Computed values

* gas-phase dissociative ionization e⁻ + Pt(CO)3(CNMe) → Pt(CO)2(CNMe)⁺ + CO + 2 e⁻, CNMe: methyl isocyanide: PBE0-D3(BJ)//ωB97X-D3(BJ) (remark: not checked against measurements) thermochemical threshold E$_{th}$(0 K) 8.20 eV
* hydroxylated α-Al2O3(0001), with 15.3 bridging OH per nm², reaction O-H* + GeF4 → O-GeF3* + HF (first ligand exchange), 1.37 nm² cell: rev-vdW-DF2//r2SCAN+rVV10 (remark: r2SCAN+rVV10 missed its lab check on barriers; the path ends above the lowest product, and the step's own rise may be far lower) overall energy barrier including desorption (largest rise from any state to a subsequent one) 1.07 eV